compound	system	functional	remark	result
amorphous SiO2 with 4.1 OH/nm²	reaction O-H* + BuCHCH2 → O-(BuCHCH2·H)* (BuCHCH2 = 1-hexene), A = 1.45 nm², P = 10 Pa	transition-state theory on rev-vdW-DF2//r2SCAN+rVV10	this method missed its lab check on sticking probabilities; a higher saddle may lie on the way; an unconfirmed saddle; an upper limit; from a constrained structure, not a true saddle; one patch of a glass that a learned potential made; the slab has a lower form	Arrhenius activation energy for reaction from the adsorbed state (250 °C) 1.29 eV; log10 k_fwd (k_fwd in s⁻¹, adsorbed reactant) at 250 °C 0.2; log10 of the rate constant of the reverse reaction in s⁻¹ at 250 °C -2.3; log10(forward TOF / s⁻¹) at 250 °C, without the back reaction -7.4
amorphous MoO3 with 4.1 OH/nm² (model of the native oxide on Mo)	reaction MoOCl4 → MoOCl3* + Cl*, A = 1.46 nm², P = 10 Pa	transition-state theory on ωB97M-V//r2SCAN+rVV10	r2SCAN+rVV10 missed its lab check on sticking probabilities; from a constrained structure, not a true saddle; one patch of a glass that a learned potential made; with estimated vibrations	Arrhenius activation energy for reaction from the adsorbed state (250 °C) 0.74 eV; log10 k_fwd (k_fwd in s⁻¹, adsorbed reactant) at 250 °C 5.3; log10 of the rate constant of the reverse reaction in s⁻¹ at 250 °C 6.1; log10(forward TOF / s⁻¹) at 250 °C, without the back reaction -0.2
TiN(111), with a full layer of O in the places of the next N, and H on one O in three	reaction O-H* + Ta(NMe2)5 → O-Ta(NMe2)4* + HNMe2 (Ta(NMe2)5 = pentakis(dimethylamido)tantalum), 0.93 nm² cell, gas at 10 Pa	transition-state theory on rev-vdW-DF2//r2SCAN+rVV10	this method missed its lab check on sticking probabilities; from a constrained structure, not a true saddle; with estimated vibrations	Arrhenius activation energy for reaction from the adsorbed state (250 °C) 1.50 eV; log10 k_fwd (k_fwd in s⁻¹, adsorbed reactant) at 250 °C -5.1; log10 of the probability of reaction per gas-surface collision at 250 °C -16.3
O-precovered Ru(0001) (θ = 0.25 ML, hcp hollows, 2×2 structure)	reaction HfCl4 → HfCl3* + Cl*, A = 1.01 nm², P = 10 Pa	transition-state theory on rev-vdW-DF2//r2SCAN+rVV10	this method missed its lab check on sticking probabilities	Arrhenius activation energy for reaction from the adsorbed state (250 °C) 0.39 eV; log10 k_fwd (k_fwd in s⁻¹, adsorbed reactant) at 250 °C 9.0; log10 of the rate constant of the reverse reaction in s⁻¹ at 250 °C 9.0; log10(forward TOF / s⁻¹) at 250 °C, without the back reaction 4.1
Cu2O(100) with 5.6 bridging OH/nm² (model of native copper oxide)	reaction O-H* + Si(nPr)(OMe)3 → O-Si(nPr)(OMe)2* + MeOH (Si(nPr)(OMe)3 = trimethoxy(propyl)silane), A = 1.43 nm², P = 10 Pa	transition-state theory on rev-vdW-DF2//r2SCAN+rVV10	this method missed its lab check on sticking probabilities	Arrhenius activation energy for reaction from the adsorbed state (250 °C) 1.05 eV; log10 k_fwd (k_fwd in s⁻¹, adsorbed reactant) at 250 °C 0.5; log10 of the rate constant of the reverse reaction in s⁻¹ at 250 °C -0.7; log10 of the probability of reaction per gas-surface collision at 250 °C -11.0
clean W(110) surface	reaction AlCl3 → AlCl2* + Cl* at a full inhibitor layer of butanethiol (bound by BuSH → C4H9* + S* + ½ H2; 2.7 per nm²), A = 1.48 nm², P = 10 Pa	transition-state theory on r2SCAN+rVV10	not checked against measurements; an unconfirmed saddle; the inhibitors move aside, over an unknown barrier; with estimated vibrations	Arrhenius activation energy for reaction from the adsorbed state (250 °C) 0.40 eV; log10 of the attempt frequency for reaction from the adsorbed state in s⁻¹ at 250 °C 13.1; log10 k_fwd (k_fwd in s⁻¹, adsorbed reactant) at 250 °C 9.2; log10 of the rate constant of the reverse reaction in s⁻¹ at 250 °C 9.6; log10(forward TOF / s⁻¹) at 250 °C, without the back reaction 4.3
clean Cu(111) surface	reaction [C8H17S]* + Ru(EtCp)2 → EtCp* + [C8H17S]Ru(EtCp) (Ru(EtCp)2 = bis(ethylcyclopentadienyl)ruthenium) at a full inhibitor layer of 1-octanethiol (bound by OctSH → C8H17S* + ½ H2; 6.1 per nm²), less one molecule per cell,, A = 1.48 nm², P = 10 Pa	transition-state theory on r2SCAN+rVV10	not checked against measurements; a higher saddle may lie on the way; an inhibitor lifts off the surface, over an unknown barrier; from a constrained structure, not a true saddle; includes a rearrangement of the surface; the top may be a constrained point on the way into the layer; with estimated vibrations	Arrhenius activation energy for reaction from the adsorbed state (250 °C) 2.69 eV; log10 of the attempt frequency for reaction from the adsorbed state in s⁻¹ at 250 °C 13.9; log10 k_fwd (k_fwd in s⁻¹, adsorbed reactant) at 250 °C -12.0; log10 of the probability of reaction per gas-surface collision at 250 °C -31.3
clean Mo(110) surface	reaction Ru(EtCp)2 → C14H17Ru* + H* (by C-H scission; Ru(EtCp)2 = bis(ethylcyclopentadienyl)ruthenium) at a full inhibitor layer of 3-hexyne (bound by hexyne → C6H9* + ½ H2; 3.3 per nm²), less one molecule per cell,, A = 1.54 nm², P = 10 Pa	transition-state theory on rev-vdW-DF2//r2SCAN+rVV10	not checked against measurements; with estimated vibrations	Arrhenius activation energy for reaction from the adsorbed state (250 °C) 0.40 eV; log10 k_fwd (k_fwd in s⁻¹, adsorbed reactant) at 250 °C 9.1; log10 of the rate constant of the reverse reaction in s⁻¹ at 250 °C 3.2; log10 of the probability of reaction per gas-surface collision at 250 °C -4.4
amorphous Si3N4 with surface densities of 4.3 NH2 and 4.3 NH per nm²	reaction N-H* + HfCp(NMe2)3 → N-Hf(C5H5)(NMe2)2* + HNMe2 (HfCp(NMe2)3 = (cyclopentadienyl)tris(dimethylamido)hafnium) at a full inhibitor layer of 1,2,4-triazole (bound by triazole + NH2* → C2H2N3* + NH3; 3.4 per nm²), A = 1.16 nm², P = 10 Pa	transition-state theory on rev-vdW-DF2//r2SCAN+rVV10	not checked against measurements; an unconfirmed saddle; its edge-sharing tetrahedra may be unusually reactive; one patch of a glass that a learned potential made; the slab has a lower form; with estimated vibrations	Arrhenius activation energy for reaction from the adsorbed state (250 °C) 0.67 eV; log10 k_fwd (k_fwd in s⁻¹, adsorbed reactant) at 250 °C 6.6; log10 of the probability of reaction per gas-surface collision at 250 °C -7.8
amorphous Al2O3 with 7.2 OH per nm²	reaction [C6H13S]* + Mo(CO)6 → [C6H13S]Mo(CO)5* + CO at a full inhibitor layer of hexanethiol (bound by HexSH + OH* → C6H13S* + H2O; 4.5 per nm²), 1.11 nm² cell, gas at 10 Pa	transition-state theory on HSE06-D3(BJ)//r2SCAN+rVV10	not checked against measurements; from a constrained structure, not a true saddle; one patch of a glass that a learned potential made; the slab has a lower form; with estimated vibrations	Arrhenius activation energy for reaction from the adsorbed state (250 °C) 3.25 eV; log10 k_fwd (k_fwd in s⁻¹, adsorbed reactant) at 250 °C -19.0; log10 of the rate constant of the reverse reaction in s⁻¹ at 250 °C -2.1; log10 of the probability of reaction per gas-surface collision at 250 °C -31.8
amorphous HfO2 with 6.7 OH/nm²	reaction CH3O3S* + H2O → MeSO3H + OH* at a full inhibitor layer of methanesulfonic acid (bound by MeSO3H + OH* → CH3SO3* + H2O; 4.2 per nm²), A = 1.19 nm², P = 10 Pa	transition-state theory on optB88-vdW//r2SCAN+rVV10	r2SCAN+rVV10 missed its lab check on layers' densities and losses; a higher saddle may lie on the way; an upper limit; one patch of a glass that a learned potential made	Arrhenius activation energy for reaction from the adsorbed state (250 °C) 2.41 eV; log10 k_fwd (k_fwd in s⁻¹, adsorbed reactant) at 250 °C -10.0; log10 of the probability of reaction per gas-surface collision at 250 °C -19.0
bare Si(100), with buckled dimers (p(2×2))	reaction AsH3 → AsH2* + H*, 1.18 nm² cell, gas at 10 Pa	transition-state theory on r2SCAN+rVV10	this method missed its lab check on sticking probabilities; a lower path may exist	Arrhenius activation energy for reaction from the adsorbed state (250 °C) 0.17 eV; log10 of the attempt frequency for reaction from the adsorbed state in s⁻¹ at 250 °C 12.4; log10 k_fwd (k_fwd in s⁻¹, adsorbed reactant) at 250 °C 10.8; log10 of the rate constant of the reverse reaction in s⁻¹ at 250 °C -2.5; log10 of the probability of reaction per gas-surface collision at 250 °C 0.0
amorphous Ta2O5 with 4.7 OH per nm²	reaction C3H9OSi* + H2 → C3H10OSi + H* at a full inhibitor layer of (dimethylamino)trimethylsilane (bound by SiMe3(NMe2) + H* → SiC3H9* + C2H7N; 3.9 per nm²), 1.27 nm² cell, gas at 10 Pa	transition-state theory on r2SCAN+rVV10	this method missed its lab check on layers' densities and losses; one patch of a glass that a learned potential made; the slab has a lower form	Arrhenius activation energy for reaction from the adsorbed state (250 °C) 1.58 eV; log10 of the attempt frequency for reaction from the adsorbed state in s⁻¹ at 250 °C 9.6; log10 k_fwd (k_fwd in s⁻¹, adsorbed reactant) at 250 °C -5.7; log10 of the probability of reaction per gas-surface collision at 250 °C -18.3
clean Co(0001) surface	reaction MoO2Cl2 → MoOCl2* + O* at a full inhibitor layer of acetylacetone (enol) (bound by Hacac → C5H7O2* + ½ H2; 2.7 per nm²), A = 1.47 nm², P = 10 Pa	transition-state theory on optB88-vdW//r2SCAN+rVV10	not checked against measurements; from a constrained structure, not a true saddle; the adsorbed precursor is ionized, so this holds only at about one per cell; the inhibitors move aside, over an unknown barrier; the top may be a constrained point on the way into the layer; with estimated vibrations	Arrhenius activation energy for reaction from the adsorbed state (400 °C) 0.93 eV; log10 k_fwd (k_fwd in s⁻¹, adsorbed reactant) at 400 °C 5.8; log10(forward TOF / s⁻¹) at 400 °C, without the back reaction -3.0
amorphous TiO2 with 4.1 OH/nm²	reaction O-H* + Ru(EtCp)2 → O-Ru(EtCp)* + EtCpH (Ru(EtCp)2 = bis(ethylcyclopentadienyl)ruthenium) at a full inhibitor layer of bis(dimethylamino)dimethylsilane (bound by SiMe2(NMe2)2 + H* → SiC4H12N* + C2H7N; 2.0 per nm²), less one molecule per cell,, A = 1.46 nm², P = 10 Pa	transition-state theory on optB88-vdW//r2SCAN+rVV10	not checked against measurements; from a constrained structure, not a true saddle; one patch of a glass that a learned potential made; with estimated vibrations	Arrhenius activation energy for reaction from the adsorbed state (250 °C) 1.17 eV; log10 k_fwd (k_fwd in s⁻¹, adsorbed reactant) at 250 °C 1.5; log10 of the rate constant of the reverse reaction in s⁻¹ at 250 °C 10.7; log10 of the probability of reaction per gas-surface collision at 250 °C -12.9
amorphous WO3 slab with a surface OH density of 4.1 per nm², modeling the native oxide on tungsten	reaction OH* + H2 → H* + H2O, A = 1.46 nm², P = 10 Pa	transition-state theory on r2SCAN+rVV10	this method missed its lab check on barriers; an upper limit; from a constrained structure, not a true saddle; one patch of a glass that a learned potential made; with estimated vibrations	Arrhenius activation energy for reaction from the adsorbed state (250 °C) 1.64 eV; log10 of the attempt frequency for reaction from the adsorbed state in s⁻¹ at 250 °C 12.3; log10 k_fwd (k_fwd in s⁻¹, adsorbed reactant) at 250 °C -3.5; log10 of the probability of reaction per gas-surface collision at 250 °C -16.8